unimolecular gas-phase decomposition of RuBr(CO)4 to RuBr(CO)3 + CO / B2GP-PLYP-D3(BJ)//ωB97X-D3(BJ) (remark: not checked against measurements) / BDE at 0 K: 1.23 eV
reaction SbH2(SH)(g) → SbH(SH)(g) + H(g) / PBE0-D3(BJ)//ωB97X-D3(BJ) (remark: not checked against measurements) / BDE at 0 K: 2.56 eV
gas-phase dissociation ScCl2(SMe) → ScCl(SMe) + Cl / r2SCAN-D4//ωB97X-D3(BJ) (remark: not checked against measurements) / BDE at 0 K: 5.40 eV
gas-phase dissociation GaMeEt → GaEt + CH3 / B2GP-PLYP-D3(BJ)//ωB97X-D3(BJ) (remark: not checked against measurements) / BDE at 0 K: 1.43 eV
dissociation of gaseous Si(SiCl3) into Si and SiCl3 / ωB97M-V//ωB97X-D3(BJ) (remark: not checked against measurements) / BDE at 0 K: 2.80 eV
the gas-phase dissociation AsH2(NEt2) → AsH(NEt2) + H / CCSD(T)//ωB97X-D3(BJ) (remark: not checked against measurements) / BDE at 0 K: 2.82 eV
the gas-phase dissociation Si(OMe)2 → Si(OMe) + OCH3 / PBE0-D3(BJ)//ωB97X-D3(BJ) (remark: not checked against measurements) / BDE at 0 K: 4.53 eV
reaction PtOCl2(g) → PtCl2(g) + O(g) / ωB97M-V//ωB97X-D3(BJ) (remark: not checked against measurements; a ground state's spin is unsure) / BDE at 0 K: 2.34 eV
reaction NH2Br(g) → NHBr(g) + H(g) / r2SCAN-D4//ωB97X-D3(BJ) (remark: not checked against measurements) / BDE at 0 K: 3.72 eV
the gas-phase dissociation SiH3(NC4H8) → SiH3 + NC4H8, ligand: pyrrolidino / r2SCAN-D4//ωB97X-D3(BJ) (remark: not checked against measurements) / BDE at 0 K: 3.39 eV
reaction BH2(g) → BH(g) + H(g) / ωB97M-V//ωB97X-D3(BJ) (remark: not checked against measurements) / BDE at 0 K: 3.46 eV
gas-phase dissociation tBuBr → CH3CBrCH3 + CH3, parent molecule: tert-butyl bromide / ωB97M-V//ωB97X-D3(BJ) (remark: not checked against measurements) / BDE at 0 K: 3.73 eV
gas-phase dissociation MoPhCl5 → MoPhCl4 + Cl / PBE0-D3(BJ)//ωB97X-D3(BJ) (remark: not checked against measurements) / BDE at 0 K: 1.16 eV
reaction IrO2Cl(g) → IrO2(g) + Cl(g) / ωB97M-V//ωB97X-D3(BJ) (remark: not checked against measurements) / BDE at 0 K: 3.33 eV
gas-phase dissociation MoOCl(OMe) → MoCl(OMe) + O / CCSD(T)//ωB97X-D3(BJ) (remark: not checked against measurements; some of this molecule's thresholds have a large triples correction) / BDE at 0 K: 6.84 eV
the gas-phase dissociation AuCl(CNMe) → Au(CNMe) + Cl, CNMe: methyl isocyanide / B2GP-PLYP-D3(BJ)//ωB97X-D3(BJ) (remark: not checked against measurements) / BDE at 0 K: 4.79 eV